Computed values

Calculations on a (010)-oriented LuSeO$_{3}$F surface (P2$_{1}$/m) (10.3 Å slab) with PBEsol yield an ionisation energy of 6.8 eV.

Calculations on a (110)-oriented Sr$_{2}$SnO$_{4}$ surface (Cmce) (5.2 Å slab) with HSE06 yield an ionisation energy of 5.3 eV.

Calculations on a (010)-oriented beta-SrHN surface (3.9 Å slab) with HSE12 yield a CBM depth below vacuum of 1.3 eV.

Calculations on a neutral vacancy on the S sublattice (VS) (site 2 of 2) in Ga$_{8}$TeSe$_{5}$S$_{2}$ (P3m1) (48-atom cell, chemical potentials of the pure elements) with r2SCAN+rVV10 (remark: doubtful: it includes the strain energy of another functional's geometry) yield an E$_{f}$ of 3.8 eV.

Calculations on SrPdGe3 (I4mm) with r2SCAN+SOC yield a density of states within about 0.4 eV of the Fermi energy of 0.319 states/eV per atom.

Calculations on a neutral I vacancy (next to 1 Mn and 2 Pb) in PbMn2I6 (C2/m) (36-atom cell) with RS-DDH (remark: doubtful) yield a theoretical largest spacing between adjacent energy levels near the Fermi level of 1.337 eV.

With HSE12+SOC, we obtain for Y$_{2}$TaNbN$_{4}$O$_{2}$ (Pm) a direction-averaged hole mass m$_{h}$ (harmonic mean) of 0.872 m₀, a VRH shear modulus G of 75.01 GPa, a Hill-averaged Young's modulus of 198.3 GPa, a frequency of the highest optical mode at Γ in the computed cell of 909.2 cm⁻¹, an energy of mixing ΔE$_{mix}$ (reference states: YNbN$_{2}$O and YTaN$_{2}$O, both in space group Pmc21) of 0.456 meV atom⁻¹ and a VRH Poisson's ratio of 0.322.

With PBEsol+DMFT, we obtain for Mn$_{2}$Pd$_{12}$BiSb (I4/mmm) a maximum long-time d-shell magnetic moment in the paramagnetic phase of 4.136 Bohr magnetons and an instantaneous d-shell moment (maximum over sites) of 4.207 Bohr magnetons.

Calculations on Ge at the In position (GeIn) in Pd$_{3}$In (Pm-3m) (site fraction 1/8) with optPBE-vdW yield a density of states within about 0.4 eV of the Fermi energy of 0.766 states/eV per atom.

Calculations on Zr2TiNi4Si4 (Imm2) with HSE06 yield a theoretical electronic band gap of 0.0 eV.

Calculations on Lu at the vanadium position (Lu$_\text{V}$) in L12 VPd$_{3}$ (site fraction 1/8) with HSE06 yield a density of states within about 0.4 eV of the Fermi energy of 0.488 states/eV per atom, a spin polarisation in the vicinity of the Fermi level of 41.11 %, a net magnetic moment of the simulation cell (spin only) of 11.69 Bohr magnetons and a largest local spin magnetic moment μ$_{spin}$ of 2.019 Bohr magnetons.

With PET-OMat-S (machine-learned potential), we obtain for a neutral Bi interstitial in NaGeBiTe3 (P3m1) (24-atom cell, from the pure elements) an E$_{f}$ of 2.4 eV.

With PBEsol, we obtain for Mg$_{2}$Zn$_{4}$Se$_{4}$STe (Cm) a volume of 24 Å3/atom.

Calculations on In substituting for Cu (site 2 of 2) in BaCu3O4 (Cmmm) (1 in 12) with r2SCAN (remark: doubtful: the moment doesn't fit the electron count, so bands are partly filled on this k-mesh) yield a net magnetic moment of the simulation cell (spin only) of 3.698 Bohr magnetons and a largest local spin magnetic moment μ$_{spin}$ of 0.554 Bohr magnetons.

Calculations on N at the O position (NO) (site 3 of 3) in KFeTi$_{2}$O$_{6}$ (C2/c) (site fraction 1/24) with r2SCAN+rVV10 (remark: not the ground state) yield a net magnetic moment of the simulation cell (spin only) of 19 Bohr magnetons and a largest local spin magnetic moment μ$_{spin}$ of 3.798 Bohr magnetons.

With r2SCAN, we obtain for As substituting for S (site 4 of 4) in Pb2SnS2Se (Pm) (1 in 8) a theoretical energy gap between occupied and unoccupied states of 0.000 eV.

Calculations on a (001)-oriented Rh$_{6}$Zn$_{5}$B surface (Immm) (12.2 Å slab) with PET-OMat-S (machine-learned potential) yield a surface energy γ of 1.4 J m-2.

Calculations on cesium-site strontium (Sr_{Cs}) in CsZn₄P₃ (P4/mmm, #123) (1-in-4 replacement) with r2SCAN yield a unit-cell parameter a of 4.096 angstrom, a c lattice constant of 9.836 angstrom, an average distance from the dopant site to its 20 nearest neighbors of 3.854 angstrom and a relative variation of the volume per atom of -3.785 %.

With PBEsol, we obtain for a (110)-oriented Mn$_{2}$FeAl$_{3}$ surface (P4/mmm) (4.0 Å slab) a workfunction of 4.6 eV.

Calculations on Cu at the Pd position (CuPd) in Sr$_{2}$PdNiAs$_{4}$ (Pm) (site fraction 1/4) with r2SCAN yield a density of states within about 0.4 eV of the Fermi energy of 0.386 states/eV per atom.

With PET-MAD-S 1.6 (machine-learned potential), we obtain for YScRhPd (Imm2) a volume of 19 Å3/atom.

With PBEsol+SOC, we obtain for Zr at the Y position (ZrY) in YCu$_{2}$O$_{4}$ (I4$_{1}$/a) (site fraction 1/4) a density of states within about 0.4 eV of the Fermi energy of 0.395 states/eV per atom, a net magnetic moment of the simulation cell (spin only) of 4.279 Bohr magnetons, a largest local spin magnetic moment μ$_{spin}$ of 0.331 Bohr magnetons and a maximum absolute site-resolved orbital moment m$_{orb}$ of 0.015 Bohr magnetons.

Calculations on a (11-20)-oriented SrIrCoO$_{6}$ surface (P312) (5.1 Å slab) with PBEsol yield a surface energy γ of 0.8 J m-2.

With HISS, we obtain for the (100) surface of Na2MgSnSe4 (I-4) (6.9 Å film) a theoretical E$_{g}$^dir of 3.149 eV.